Relaxed structures from a DFT study of Ti substituting for Al at the coincidence interface of NiAl(110) with Ru(0001)

They can include metastable forms and reference structures, such as a clean host or a free molecule. Learned potentials proposed many of the starting structures, and made any amorphous part.

A periodic cell (Al55Ni56Ru60Ti), relaxed in r2SCAN with the first 31 atoms held:
172
Lattice="0 8.0993 0 -11.4542 -4.0497 0 -1.27 0 22.9982" pbc="T T T"
Ru -9.828 -2.694 18.972
Ru -12.131 -1.323 18.952
Ru -7.493 -1.332 18.971
Ru -9.79 0.001 18.965
Ru -5.289 0.001 19.039
Ru -12.131 1.324 18.952
Ru -7.493 1.334 18.971
Ru -2.93 1.272 18.964
Ru -9.828 2.695 18.972
Ru -5.188 2.766 18.962
Ru -12.036 4.05 19.011
Ru -7.566 4.05 18.987
Ru -5.188 5.334 18.962
Ru -2.93 6.829 18.964
Ru -2.924 4.05 19.089
Al -11.429 -2.161 21.174
Al -8.602 -2.043 21.175
Ni -7.287 0.001 21.225
Ni -4.118 0.001 21.246
Ni -1.669 0.001 21.24
Al -5.777 1.871 21.181
Al -8.602 2.044 21.175
Al -11.429 2.162 21.174
Al -2.874 2.252 21.186
Ni -9.928 4.05 21.223
Ni -4.55 4.05 21.21
Ni -1.196 4.05 21.193
Al -2.874 5.849 21.186
Al -5.777 6.229 21.181
Ni -10.062 0.001 21.402
Ni -7.091 4.05 21.38
Ni -8.773 -2.046 0.233
Ni -5.893 -2.004 0.235
Al -4.448 0.001 0.217
Ni -8.771 2.05 0.233
Ni -5.893 2.008 0.236
Ni -3.034 2.037 0.206
Ni -0.18 2.038 0.204
Al -10.225 4.05 0.201
Al -1.606 4.05 0.216
Ni -3.031 6.067 0.207
Ni -0.181 6.065 0.204
Al -10.209 0.003 0.3
Al -7.331 0.001 0.278
Al -1.612 0.003 0.302
Al -7.322 4.052 0.26
Al -4.455 4.052 0.312
Ni -8.776 4.053 2.247
Al -10.204 -2.027 2.261
Al -7.334 -2.023 2.269
Ni -8.768 0.003 2.29
Ni -5.89 0.003 2.263
Ni -3.044 0.003 2.284
Ni -0.174 0.003 2.276
Al -10.204 2.032 2.262
Al -7.333 2.028 2.269
Al -4.465 2.023 2.268
Al -1.608 2.03 2.263
Ni -5.902 4.053 2.289
Ni -3.024 4.052 2.279
Ni -0.19 4.053 2.275
Al -4.465 6.081 2.267
Al -1.608 6.075 2.263
Ni -11.629 -2.022 4.289
Ni -8.769 -2.018 4.293
Al -10.205 0.002 4.295
Al -7.325 0.002 4.296
Al -4.479 0.002 4.301
Al -1.608 0.002 4.303
Ni -11.629 2.027 4.29
Ni -8.769 2.022 4.292
Ni -5.903 2.032 4.299
Ni -3.042 2.026 4.295
Al -10.195 4.052 4.287
Al -7.346 4.052 4.289
Al -4.464 4.051 4.298
Al -1.61 4.052 4.304
Ni -5.903 6.071 4.298
Ni -3.042 6.078 4.295
Al -10.203 -2.03 6.327
Al -7.341 -2.022 6.324
Ni -11.629 0.002 6.313
Ni -8.765 0.001 6.306
Ni -5.91 0.001 6.345
Ni -3.042 0.001 6.327
Al -10.203 2.032 6.327
Al -7.342 2.024 6.324
Al -4.471 2.018 6.331
Al -1.607 2.038 6.326
Ni -11.624 4.049 6.32
Ni -8.776 4.051 6.313
Ni -5.908 4.051 6.303
Ni -3.043 4.05 6.326
Al -4.471 6.083 6.331
Al -1.607 6.064 6.326
Al -10.195 0.002 8.287
Al -4.484 4.05 8.308
Al -7.355 4.051 8.304
Ni -11.624 -2.009 8.39
Ni -8.77 -2.034 8.373
Al -7.355 0.001 8.36
Al -4.469 0.003 8.388
Ti -1.602 0.002 8.364
Ni -11.622 2.014 8.39
Ni -8.771 2.037 8.372
Ni -5.918 2.01 8.36
Ni -3.044 2.051 8.382
Al -10.196 4.052 8.38
Al -1.602 4.053 8.381
Ni -5.916 6.092 8.361
Ni -3.048 6.052 8.381
Ni -5.921 4.051 10.188
Ni -8.887 0.003 10.273
Ni -2.886 0.005 10.336
Al -10.169 -2.207 10.411
Al -7.322 -1.96 10.426
Ni -11.377 0.004 10.381
Ni -5.955 0.002 10.378
Al -4.516 1.942 10.423
Al -7.323 1.965 10.425
Al -10.168 2.215 10.412
Al -1.628 2.246 10.414
Ni -11.837 4.053 10.4
Ni -8.603 4.053 10.391
Ni -3.27 4.052 10.405
Al -1.63 5.861 10.411
Al -4.515 6.163 10.425
Ru -1.406 4.056 12.512
Ru -10.562 -1.27 12.637
Ru -5.947 -1.346 12.632
Ru -8.177 0.005 12.609
Ru -3.727 0.006 12.642
Ru -10.561 1.279 12.638
Ru -1.367 1.287 12.642
Ru -5.947 1.354 12.633
Ru -8.274 2.736 12.637
Ru -3.629 2.712 12.642
Ru -10.482 4.054 12.566
Ru -5.948 4.056 12.634
Ru -8.275 5.373 12.638
Ru -3.63 5.395 12.645
Ru -1.366 6.82 12.64
Ru -9.8 -2.687 14.741
Ru -12.091 -1.346 14.712
Ru -7.501 -1.349 14.744
Ru -9.763 0.004 14.732
Ru -2.919 1.346 14.73
Ru -12.091 1.353 14.712
Ru -7.5 1.356 14.746
Ru -9.801 2.694 14.741
Ru -5.202 2.715 14.729
Ru -7.499 4.055 14.718
Ru -5.203 5.392 14.733
Ru -2.919 6.761 14.728
Ru -5.227 0.004 14.755
Ru -12.063 4.052 14.779
Ru -2.921 4.051 14.775
Ru -3.705 0.001 16.841
Ru -10.535 4.051 16.846
Ru -1.39 4.052 16.815
Ru -5.963 -1.357 16.864
Ru -10.557 -1.337 16.873
Ru -8.253 0 16.877
Ru -10.558 1.338 16.875
Ru -1.384 1.345 16.882
Ru -5.962 1.359 16.865
Ru -8.264 2.704 16.865
Ru -3.668 2.7 16.879
Ru -5.992 4.05 16.886
Ru -8.264 5.398 16.867
Ru -3.667 5.403 16.879
Ru -1.384 6.757 16.881

A periodic cell (Al55Ni56Ru60Ti), relaxed in r2SCAN with the first 31 atoms held:
172
Lattice="0 8.0993 0 -11.4542 -4.0497 0 -1.27 0 22.9982" pbc="T T T"
Ru -9.828 -2.694 18.972
Ru -12.131 -1.323 18.952
Ru -7.493 -1.332 18.971
Ru -9.79 0.001 18.965
Ru -5.289 0.001 19.039
Ru -12.131 1.324 18.952
Ru -7.493 1.334 18.971
Ru -2.93 1.272 18.964
Ru -9.828 2.695 18.972
Ru -5.188 2.766 18.962
Ru -12.036 4.05 19.011
Ru -7.566 4.05 18.987
Ru -5.188 5.334 18.962
Ru -2.93 6.829 18.964
Ru -2.924 4.05 19.089
Al -11.429 -2.161 21.174
Al -8.602 -2.043 21.175
Ni -7.287 0.001 21.225
Ni -4.118 0.001 21.246
Ni -1.669 0.001 21.24
Al -5.777 1.871 21.181
Al -8.602 2.044 21.175
Al -11.429 2.162 21.174
Al -2.874 2.252 21.186
Ni -9.928 4.05 21.223
Ni -4.55 4.05 21.21
Ni -1.196 4.05 21.193
Al -2.874 5.849 21.186
Al -5.777 6.229 21.181
Ni -10.062 0.001 21.402
Ni -7.091 4.05 21.38
Ni -8.772 -2.04 0.236
Ni -5.891 -2 0.236
Al -4.446 0.005 0.217
Ni -5.89 2.013 0.237
Ni -3.032 2.041 0.204
Ni -0.175 2.042 0.202
Ni -8.769 2.054 0.233
Al -10.223 4.054 0.2
Al -1.604 4.054 0.218
Ni -3.028 6.073 0.207
Ni -0.18 6.071 0.204
Al -10.209 0.009 0.301
Al -7.329 0.006 0.278
Al -1.609 0.009 0.301
Al -7.32 4.057 0.26
Al -4.451 4.058 0.313
Ni -8.773 4.062 2.246
Al -10.201 -2.017 2.264
Al -7.329 -2.013 2.271
Ni -8.764 0.013 2.287
Ni -5.884 0.012 2.261
Ni -3.04 0.013 2.28
Ni -0.168 0.012 2.271
Al -10.202 2.041 2.264
Al -7.329 2.037 2.271
Al -4.459 2.034 2.27
Al -1.603 2.037 2.26
Ni -5.897 4.062 2.287
Ni -3.018 4.06 2.285
Ni -0.187 4.061 2.282
Al -4.458 6.089 2.27
Al -1.604 6.085 2.264
Ni -11.627 -2.012 4.294
Ni -8.762 -2.004 4.295
Al -10.198 0.015 4.297
Al -7.317 0.016 4.296
Al -4.471 0.014 4.301
Al -1.601 0.015 4.295
Ni -11.628 2.039 4.299
Ni -8.763 2.035 4.291
Ni -5.896 2.046 4.3
Ni -3.031 2.036 4.299
Al -10.19 4.065 4.287
Al -7.341 4.065 4.292
Al -4.458 4.065 4.299
Al -1.603 4.063 4.303
Ni -5.896 6.083 4.298
Ni -3.03 6.09 4.305
Al -10.199 -2.007 6.325
Al -7.331 -2.003 6.32
Ni -11.632 0.021 6.314
Ni -8.757 0.019 6.306
Ni -5.892 0.02 6.347
Ni -3.033 0.022 6.311
Al -10.195 2.049 6.324
Al -7.333 2.043 6.318
Al -4.459 2.041 6.327
Al -1.598 2.047 6.339
Ni -11.616 4.073 6.306
Ni -8.777 4.07 6.321
Ni -5.897 4.069 6.305
Ni -3.022 4.067 6.327
Al -4.462 6.099 6.328
Al -1.598 6.094 6.34
Al -10.194 0.026 8.281
Al -1.587 0.016 8.301
Al -7.34 4.077 8.298
Al -4.462 4.077 8.306
Ni -11.617 -1.992 8.391
Ni -8.767 -2.015 8.364
Al -7.345 0.025 8.352
Al -4.441 0.027 8.378
Ni -11.615 2.041 8.399
Ni -5.9 2.031 8.352
Ni -8.759 2.067 8.363
Ni -3.032 2.07 8.382
Al -10.209 4.074 8.377
Al -1.592 4.075 8.382
Ni -5.9 6.123 8.356
Ni -3.031 6.081 8.389
Ni -5.914 4.089 10.181
Ni -8.861 0.028 10.258
Ni -2.882 0.07 10.295
Al -10.138 -2.183 10.409
Al -7.311 -1.935 10.423
Ni -11.348 0.018 10.38
Ni -5.945 0.026 10.366
Al -7.307 1.993 10.421
Al -4.528 1.968 10.423
Al -10.143 2.239 10.411
Al -1.614 2.282 10.414
Ni -11.833 4.093 10.385
Ni -8.59 4.075 10.38
Ni -3.279 4.066 10.411
Al -4.497 6.203 10.432
Ti -1.605 5.903 10.51
Ru -1.416 4.035 12.5
Ru -10.486 4.067 12.536
Ru -10.569 -1.272 12.64
Ru -5.946 -1.349 12.627
Ru -8.183 0.003 12.607
Ru -3.72 -0.006 12.605
Ru -10.577 1.285 12.627
Ru -1.366 1.298 12.644
Ru -5.952 1.353 12.632
Ru -8.279 2.734 12.631
Ru -3.633 2.704 12.645
Ru -5.948 4.048 12.634
Ru -8.273 5.376 12.635
Ru -1.363 6.82 12.631
Ru -3.639 5.383 12.652
Ru -9.799 -2.69 14.738
Ru -12.09 -1.35 14.729
Ru -7.502 -1.348 14.743
Ru -9.768 0.006 14.724
Ru -2.919 1.338 14.723
Ru -12.091 1.351 14.729
Ru -7.503 1.356 14.741
Ru -9.806 2.698 14.73
Ru -5.204 2.711 14.731
Ru -7.501 4.053 14.715
Ru -5.211 5.393 14.74
Ru -2.923 6.757 14.729
Ru -5.228 0.003 14.75
Ru -2.922 4.05 14.775
Ru -12.064 4.052 14.795
Ru -3.707 0 16.84
Ru -10.533 4.051 16.846
Ru -1.393 4.05 16.817
Ru -5.965 -1.355 16.863
Ru -10.557 -1.337 16.874
Ru -8.255 0 16.876
Ru -10.557 1.34 16.879
Ru -1.388 1.344 16.884
Ru -5.962 1.358 16.862
Ru -8.267 2.704 16.861
Ru -3.669 2.696 16.878
Ru -5.993 4.048 16.885
Ru -8.265 5.398 16.866
Ru -3.668 5.399 16.884
Ru -1.387 6.756 16.883

A slab (Al55Ni56Ru60Ti), relaxed in r2SCAN with the first 31 atoms held:
172
Lattice="0 8.0993 0 -11.4542 -4.0497 0 0 0 33.82" pbc="T T F"
Ru -9.828 -2.691 12.832
Ru -7.493 -1.33 12.831
Ru -9.79 0.003 12.825
Ru -7.493 1.337 12.831
Ru -2.93 1.274 12.824
Ru -9.828 2.698 12.832
Ru -0.677 2.729 12.812
Ru -5.188 2.769 12.822
Ru -7.566 4.053 12.847
Ru -5.188 5.337 12.822
Ru -0.677 5.376 12.812
Ru -2.93 6.832 12.824
Ru -5.289 0.003 12.898
Ru -0.582 0.003 12.871
Ru -2.924 4.053 12.949
Al -11.429 -2.158 15.034
Al -8.602 -2.04 15.035
Al -5.777 -1.868 15.041
Al -5.777 1.874 15.041
Al -8.602 2.047 15.035
Al -11.429 2.165 15.034
Al -2.874 2.255 15.046
Al -2.874 5.851 15.046
Ni -7.287 0.003 15.085
Ni -4.118 0.003 15.106
Ni -1.669 0.003 15.1
Ni -9.928 4.053 15.083
Ni -4.55 4.053 15.07
Ni -1.196 4.053 15.053
Ni -7.091 4.053 15.24
Ni -10.062 0.003 15.262
Ru -8.252 -2.7 6.515
Ru -5.961 -1.351 6.516
Ru -10.545 -1.344 6.514
Ru -8.248 0.005 6.513
Ru -3.679 0.005 6.518
Ru -10.545 1.349 6.514
Ru -5.961 1.356 6.517
Ru -1.383 1.355 6.517
Ru -8.252 2.705 6.514
Ru -3.672 2.697 6.517
Ru -10.537 4.054 6.506
Ru -5.963 4.055 6.521
Ru -1.384 4.055 6.511
Ru -3.672 5.409 6.518
Ru -1.383 6.75 6.517
Ru -9.795 -2.694 8.588
Ru -7.506 -1.348 8.594
Ru -9.793 0.002 8.576
Ru -5.219 0.002 8.581
Ru -0.631 0.002 8.588
Ru -7.506 1.353 8.595
Ru -2.922 1.353 8.587
Ru -9.796 2.698 8.587
Ru -5.214 2.705 8.593
Ru -0.632 2.7 8.583
Ru -7.505 4.052 8.576
Ru -2.928 4.052 8.59
Ru -5.214 5.399 8.596
Ru -0.631 5.405 8.582
Ru -2.923 6.752 8.586
Ru -8.268 -2.701 10.734
Ru -10.56 -1.337 10.742
Ru -5.967 -1.349 10.731
Ru -8.264 0.002 10.733
Ru -3.708 0.003 10.701
Ru -10.56 1.343 10.742
Ru -1.39 1.345 10.745
Ru -5.967 1.355 10.73
Ru -8.268 2.706 10.735
Ru -3.672 2.701 10.744
Ru -10.547 4.052 10.7
Ru -5.995 4.053 10.741
Ru -1.402 4.053 10.682
Ru -3.672 5.403 10.743
Ru -1.389 6.759 10.746
Ni -10.041 -2.045 17.094
Ni -7.161 -2.002 17.095
Al -8.601 0.003 17.135
Al -5.716 0.003 17.073
Al -0.037 0.003 17.059
Ni -7.161 2.008 17.096
Ni -4.301 2.038 17.066
Ni -1.449 2.038 17.063
Ni -10.04 2.051 17.094
Al -8.59 4.053 17.121
Al -2.875 4.053 17.076
Ni -4.301 6.068 17.066
Ni -1.449 6.068 17.064
Al -2.879 0.003 17.159
Al -5.724 4.053 17.172
Al -0.027 4.053 17.157
Al -8.602 -2.021 19.131
Al -5.731 -2.02 19.127
Ni -10.038 0.003 19.137
Ni -7.156 0.003 19.112
Ni -4.311 0.003 19.136
Ni -1.437 0.003 19.127
Al -8.602 2.027 19.131
Al -5.731 2.025 19.128
Al -2.874 2.029 19.122
Al -0.018 2.024 19.123
Ni -10.042 4.052 19.112
Ni -4.29 4.052 19.14
Ni -1.457 4.053 19.137
Al -2.874 6.076 19.122
Al -0.018 6.082 19.122
Ni -7.173 4.053 19.153
Al -2.874 0.002 21.15
Ni -10.037 -2.019 21.152
Ni -7.169 -2.025 21.154
Al -8.598 0.003 21.155
Al -5.741 0.003 21.155
Al -0.01 0.003 21.152
Ni -10.037 2.024 21.152
Ni -7.169 2.03 21.155
Ni -4.304 2.026 21.159
Ni -1.443 2.026 21.157
Al -8.609 4.052 21.169
Al -5.733 4.052 21.159
Al -2.872 4.052 21.16
Al -0.014 4.052 21.156
Ni -4.304 6.078 21.16
Ni -1.443 6.078 21.157
Al -8.603 -2.022 23.18
Al -5.738 -2.025 23.18
Ni -10.039 0.001 23.185
Ni -7.165 0.003 23.183
Ni -4.304 0.002 23.188
Ni -1.446 0.002 23.181
Al -8.604 2.026 23.181
Al -5.739 2.029 23.18
Al -2.874 2.026 23.177
Al -0.011 2.024 23.18
Ni -10.043 4.051 23.211
Ni -7.164 4.052 23.212
Ni -4.3 4.052 23.187
Ni -1.445 4.051 23.194
Al -2.874 6.077 23.177
Al -0.011 6.079 23.179
Ni -10.049 -2.019 25.2
Ni -7.155 -2.021 25.198
Al -8.602 0.001 25.212
Al -5.723 0.002 25.21
Al -2.869 0.001 25.213
Al -0.034 0.001 25.227
Ni -10.05 2.022 25.199
Ni -7.155 2.024 25.2
Ni -4.297 2.021 25.187
Ni -1.454 2.032 25.189
Al -5.717 4.051 25.227
Al -2.881 4.052 25.219
Al -0.027 4.051 25.212
Ni -4.297 6.081 25.188
Ni -1.453 6.071 25.187
Ti -8.603 4.051 25.289
Ni -10.052 0.001 27.123
Ni -7.154 0.002 27.122
Ni -4.301 0.002 27.131
Ni -1.458 0.002 27.143
Ni -4.296 4.051 27.145
Ni -1.446 4.051 27.134
Ni -10.05 4.051 27.176
Ni -7.155 4.051 27.177
Al -8.601 -1.988 27.321
Al -5.726 -2.023 27.317
Al -8.603 1.99 27.322
Al -5.725 2.025 27.317
Al -2.876 2.027 27.315
Al -0.025 2.026 27.318
Al -2.875 6.076 27.313
Al -0.026 6.076 27.318

A slab (Al55Ni56Ru60Ti), relaxed in r2SCAN with the first 31 atoms held:
172
Lattice="0 8.0993 0 -11.4542 -4.0497 0 0 0 33.82" pbc="T T F"
Ru -9.828 -2.691 12.832
Ru -7.493 -1.33 12.831
Ru -9.79 0.003 12.825
Ru -7.493 1.337 12.831
Ru -2.93 1.274 12.824
Ru -9.828 2.698 12.832
Ru -0.677 2.729 12.812
Ru -5.188 2.769 12.822
Ru -7.566 4.053 12.847
Ru -5.188 5.337 12.822
Ru -0.677 5.376 12.812
Ru -2.93 6.832 12.824
Ru -5.289 0.003 12.898
Ru -0.582 0.003 12.871
Ru -2.924 4.053 12.949
Al -11.429 -2.158 15.034
Al -8.602 -2.04 15.035
Al -5.777 -1.868 15.041
Al -5.777 1.874 15.041
Al -8.602 2.047 15.035
Al -11.429 2.165 15.034
Al -2.874 2.255 15.046
Al -2.874 5.851 15.046
Ni -7.287 0.003 15.085
Ni -4.118 0.003 15.106
Ni -1.669 0.003 15.1
Ni -9.928 4.053 15.083
Ni -4.55 4.053 15.07
Ni -1.196 4.053 15.053
Ni -7.091 4.053 15.24
Ni -10.062 0.003 15.262
Ru -8.252 -2.7 6.515
Ru -5.961 -1.351 6.516
Ru -10.545 -1.344 6.514
Ru -8.248 0.005 6.513
Ru -3.679 0.005 6.518
Ru -10.545 1.349 6.514
Ru -5.961 1.356 6.516
Ru -1.383 1.355 6.517
Ru -8.253 2.705 6.514
Ru -3.672 2.696 6.517
Ru -10.538 4.054 6.506
Ru -5.963 4.055 6.521
Ru -1.384 4.054 6.511
Ru -3.673 5.408 6.517
Ru -1.383 6.75 6.517
Ru -9.795 -2.694 8.588
Ru -7.506 -1.348 8.594
Ru -9.793 0.002 8.576
Ru -5.219 0.002 8.581
Ru -0.631 0.002 8.588
Ru -7.506 1.353 8.595
Ru -2.922 1.353 8.587
Ru -9.796 2.698 8.587
Ru -5.214 2.705 8.593
Ru -0.632 2.699 8.582
Ru -7.505 4.052 8.576
Ru -2.928 4.052 8.589
Ru -5.214 5.399 8.595
Ru -0.631 5.405 8.582
Ru -2.923 6.751 8.586
Ru -8.268 -2.701 10.734
Ru -10.56 -1.337 10.742
Ru -5.967 -1.349 10.731
Ru -8.264 0.002 10.733
Ru -3.708 0.003 10.701
Ru -10.561 1.342 10.742
Ru -1.39 1.345 10.746
Ru -5.967 1.355 10.73
Ru -8.268 2.706 10.735
Ru -3.672 2.701 10.744
Ru -10.547 4.052 10.7
Ru -5.995 4.052 10.741
Ru -1.402 4.053 10.681
Ru -3.672 5.403 10.743
Ru -1.39 6.759 10.746
Ni -10.042 -2.045 17.095
Ni -7.159 -2.002 17.095
Al -8.601 0.003 17.136
Al -5.716 0.003 17.074
Al -0.039 0.003 17.058
Ni -7.16 2.008 17.097
Ni -4.301 2.037 17.062
Ni -1.449 2.038 17.059
Ni -10.042 2.052 17.093
Al -8.591 4.053 17.119
Al -2.874 4.053 17.076
Ni -4.3 6.068 17.07
Ni -1.449 6.067 17.067
Al -2.88 0.002 17.159
Al -5.722 4.053 17.171
Al -0.026 4.054 17.158
Al -8.6 -2.022 19.129
Al -5.729 -2.019 19.132
Ni -10.038 0.003 19.141
Ni -7.156 0.003 19.115
Ni -4.311 0.004 19.137
Ni -1.439 0.004 19.127
Al -8.603 2.028 19.13
Al -5.732 2.025 19.127
Al -2.874 2.029 19.117
Al -0.017 2.024 19.122
Ni -10.045 4.053 19.103
Ni -7.169 4.052 19.144
Ni -4.288 4.052 19.14
Ni -1.458 4.052 19.138
Al -2.874 6.077 19.128
Al -0.02 6.081 19.127
Ni -4.304 2.027 21.147
Ni -1.443 2.026 21.145
Ni -10.034 -2.019 21.155
Ni -7.168 -2.026 21.155
Al -8.597 0.003 21.152
Al -5.739 0.001 21.156
Al -2.874 0.004 21.154
Al -0.009 0.001 21.151
Ni -10.037 2.025 21.153
Ni -7.171 2.031 21.158
Al -8.609 4.052 21.15
Al -5.735 4.055 21.158
Al -2.872 4.051 21.165
Al -0.015 4.054 21.157
Ni -4.3 6.078 21.175
Ni -1.446 6.079 21.171
Al -8.603 -2.022 23.175
Al -5.734 -2.022 23.185
Ni -10.034 0.004 23.192
Ni -7.169 0 23.189
Ni -4.304 0.004 23.189
Ni -1.444 0.005 23.186
Al -8.602 2.027 23.175
Al -5.737 2.027 23.165
Al -2.873 2.027 23.175
Al -0.012 2.027 23.165
Ni -10.034 4.051 23.188
Ni -7.173 4.053 23.19
Ni -4.302 4.051 23.191
Ni -1.445 4.05 23.194
Al -2.873 6.078 23.202
Al -0.015 6.077 23.184
Ni -10.047 -2.022 25.191
Ni -7.178 -2.023 25.186
Al -8.602 0.002 25.208
Al -5.74 -0.01 25.203
Al -2.874 0.018 25.218
Ni -10.026 2.026 25.187
Ni -7.157 2.028 25.191
Ni -4.33 2.027 25.168
Ni -1.419 2.027 25.17
Al -2.875 4.035 25.224
Al -8.602 4.052 25.208
Al -5.741 4.064 25.202
Al -0.008 4.064 25.204
Al -0.009 8.089 25.202
Ni -4.275 6.076 25.256
Ni -1.474 6.076 25.256
Ni -10.027 -0.005 27.123
Ni -7.178 0.01 27.121
Ni -4.329 0.005 27.122
Ni -1.421 0.004 27.122
Ni -7.175 4.045 27.122
Ni -4.332 4.05 27.124
Ni -1.417 4.048 27.124
Ni -10.027 4.059 27.12
Al -8.601 -2.024 27.304
Al -5.76 -2.022 27.323
Al -11.444 2.028 27.325
Al -8.603 2.028 27.304
Al -5.746 2.027 27.317
Al -2.875 2.027 27.304
Al -0.003 2.025 27.318
Ti -2.875 6.076 27.375

A slab (Al55Ni56Ru60Ti), relaxed in r2SCAN with the first 31 atoms held:
172
Lattice="0 8.0993 0 -11.4542 -4.0497 0 0 0 33.82" pbc="T T F"
Ru -9.828 -2.691 12.832
Ru -7.493 -1.33 12.831
Ru -9.79 0.003 12.825
Ru -7.493 1.337 12.831
Ru -2.93 1.274 12.824
Ru -9.828 2.698 12.832
Ru -0.677 2.729 12.812
Ru -5.188 2.769 12.822
Ru -7.566 4.053 12.847
Ru -5.188 5.337 12.822
Ru -0.677 5.376 12.812
Ru -2.93 6.832 12.824
Ru -5.289 0.003 12.898
Ru -0.582 0.003 12.871
Ru -2.924 4.053 12.949
Al -11.429 -2.158 15.034
Al -8.602 -2.04 15.035
Al -5.777 -1.868 15.041
Al -5.777 1.874 15.041
Al -8.602 2.047 15.035
Al -11.429 2.165 15.034
Al -2.874 2.255 15.046
Al -2.874 5.851 15.046
Ni -7.287 0.003 15.085
Ni -4.118 0.003 15.106
Ni -1.669 0.003 15.1
Ni -9.928 4.053 15.083
Ni -4.55 4.053 15.07
Ni -1.196 4.053 15.053
Ni -7.091 4.053 15.24
Ni -10.062 0.003 15.262
Ti -0.639 5.389 4.729
Ru -1.421 3.991 6.444
Ru -8.248 -2.7 6.512
Ru -10.546 -1.355 6.5
Ru -5.952 -1.352 6.51
Ru -8.247 0.006 6.509
Ru -3.677 0.01 6.516
Ru -10.469 1.354 6.456
Ru -5.973 1.356 6.511
Ru -1.389 1.352 6.517
Ru -8.247 2.706 6.506
Ru -3.673 2.689 6.515
Ru -10.54 4.065 6.494
Ru -5.953 4.057 6.516
Ru -3.683 5.408 6.499
Ru -1.413 6.812 6.454
Ru -9.79 -2.692 8.58
Ru -7.5 -1.35 8.59
Ru -9.799 -0.01 8.586
Ru -5.223 0.006 8.576
Ru -0.619 -0.001 8.607
Ru -7.507 1.355 8.594
Ru -2.921 1.353 8.594
Ru -9.803 2.714 8.596
Ru -5.218 2.702 8.589
Ru -0.622 2.705 8.597
Ru -7.5 4.055 8.571
Ru -2.934 4.063 8.601
Ru -5.219 5.401 8.59
Ru -0.629 5.404 8.593
Ru -2.927 6.741 8.597
Ru -8.267 -2.701 10.735
Ru -10.561 -1.335 10.75
Ru -5.966 -1.348 10.729
Ru -8.261 0.002 10.729
Ru -3.709 0.002 10.696
Ru -10.557 1.343 10.736
Ru -1.392 1.346 10.741
Ru -5.966 1.355 10.727
Ru -8.266 2.709 10.731
Ru -3.675 2.701 10.74
Ru -1.404 4.049 10.677
Ru -10.544 4.052 10.711
Ru -5.995 4.052 10.741
Ru -1.391 6.76 10.74
Ru -3.671 5.403 10.752
Ni -10.041 -2.044 17.094
Ni -7.159 -2.002 17.099
Al -8.601 0.003 17.136
Al -5.716 0.003 17.073
Al -0.039 0.004 17.057
Ni -7.16 2.009 17.094
Ni -4.301 2.038 17.062
Ni -1.449 2.04 17.061
Ni -10.042 2.053 17.096
Al -8.59 4.054 17.119
Al -2.874 4.054 17.074
Ni -4.3 6.069 17.067
Ni -1.449 6.069 17.063
Al -2.879 0.004 17.157
Al -5.721 4.053 17.171
Al -0.026 4.054 17.157
Al -8.6 -2.022 19.129
Al -5.726 -2.019 19.133
Ni -10.04 0.002 19.14
Ni -7.153 0.004 19.113
Ni -4.309 0.002 19.133
Ni -1.44 0.002 19.124
Al -8.603 2.028 19.129
Al -5.727 2.026 19.126
Al -2.874 2.03 19.12
Al -0.021 2.025 19.122
Ni -10.047 4.054 19.101
Ni -7.167 4.052 19.143
Ni -4.286 4.055 19.137
Ni -1.459 4.055 19.134
Al -2.874 6.077 19.127
Al -0.021 6.082 19.128
Ni -10.039 -2.019 21.146
Al -8.597 0.003 21.148
Ni -7.165 2.031 21.148
Al -8.609 4.053 21.146
Ni -7.164 -2.025 21.157
Al -5.734 0.002 21.156
Al -2.873 0.002 21.154
Al -0.013 0.002 21.151
Ni -10.041 2.024 21.155
Ni -4.298 2.028 21.156
Ni -1.448 2.026 21.155
Al -5.728 4.054 21.158
Al -2.872 4.054 21.165
Al -0.02 4.054 21.157
Ni -4.299 6.079 21.175
Ni -1.446 6.079 21.171
Al -8.605 -2.021 23.162
Al -5.722 -2.022 23.191
Ni -10.038 0.006 23.185
Ni -7.165 0 23.182
Ni -4.293 -0.001 23.197
Ni -1.453 0 23.196
Al -8.599 2.028 23.162
Al -5.736 2.028 23.162
Al -2.873 2.028 23.181
Al -0.012 2.028 23.162
Ni -10.037 4.05 23.179
Ni -7.168 4.056 23.181
Ni -4.291 4.056 23.201
Ni -1.454 4.057 23.203
Al -2.873 6.078 23.207
Al -0.026 6.078 23.19
Ni -10.036 -2.021 25.172
Ni -7.179 -2.023 25.169
Al -8.601 0.003 25.193
Al -5.745 0.003 25.19
Al -0.003 0.003 25.188
Ni -10.023 2.027 25.17
Ni -7.166 2.028 25.172
Ni -4.313 2.028 25.158
Ni -1.435 2.028 25.16
Al -8.602 4.053 25.193
Al -5.746 4.054 25.188
Al -0.003 4.054 25.192
Ni -4.29 6.078 25.241
Ni -1.457 6.078 25.241
Al -2.873 -0.007 25.258
Al -2.874 4.064 25.264
Ni -10.017 0.004 27.113
Ni -7.185 0.002 27.112
Ni -4.403 0.034 27.103
Ni -1.341 0.035 27.102
Ni -4.41 4.02 27.104
Ni -1.342 4.021 27.107
Ni -10.02 4.053 27.11
Ni -7.182 4.053 27.111
Al -11.452 -2.021 27.309
Al -8.605 -2.022 27.296
Al -5.758 -2.021 27.287
Al -11.444 2.028 27.288
Al -8.597 2.028 27.296
Al -5.75 2.026 27.308
Al -2.874 2.029 27.259
